Formula  Space group  Case  Method  Result
Ba4Au3Tl  Im-3m  -  PBE  mean atomic volume 34.2 Å³ per atom
SnHfO$_4$  P2/c, #13  -  r2SCANh  calculated direct band gap 5.19 eV; density 8.33 g cm⁻³; energy above the convex hull of competing phases 30 meV atom⁻¹
Ru$_4$NdCsAs$_4$  P4/mmm, #123  U: 5, valence: 3  r2SCAN+U, with Nd³⁺ and U = 5 eV  r2SCAN+U energy of the highest occupied 4f state -6.3 eV; lowest-lying empty 4f level position calculated with r2SCAN + Hubbard U 1.0 eV
Cr$_2$OCl$_2$  C2/m, #12  -  r2SCAN+rVV10  density 3.63 g cm⁻³; energy above the convex hull of competing phases 188 meV atom⁻¹; cohesion energy 4.10 eV atom⁻¹
Ni$_2$LaLi$_2$  I4/mmm, #139  -  r2SCAN+rVV10  net magnetization 0.00 μ_B/atom
Fe3(AsO4)2(OH)2  P-1  -  r2SCAN+U  calculated direct band gap 1.24 eV
VCsO$_2$Cl$_2$  Pnma, #62  -  r2SCAN  net magnetization 0.00 μ_B/atom
InLaSe$_2$  Fm$\bar{3}$m, #225  -  HSEsol  calculated band gap 0.69 eV
Lu$_2$PbO$_4$  Cmcm, #63  -  PBE  net magnetization 0.00 μ_B/atom
V$_2$TaCAs  Cmcm, #63  -  r2SCAN  formation energy from the elements -0.54 eV atom⁻¹
CoKF$_4$  Cmcm, #63  -  r2SCAN+U  density 2.86 g cm⁻³; energy above the convex hull of competing phases 44 meV atom⁻¹
VCrO$_3$  R3c, #161  start: r²SCAN  spin-polarised G₀W₀@r2SCAN (with PBE+U's spin-orbit coupling added)  fundamental gap from one-shot GW on top of r2SCAN with SOC included 1.48 eV; conduction band edge spin splitting (r2SCAN+G0W0 with SOC) 0.00 eV; energy of the lowest unoccupied d level above the conduction band minimum (G0W0 on r2SCAN, with SOC) 0.00 eV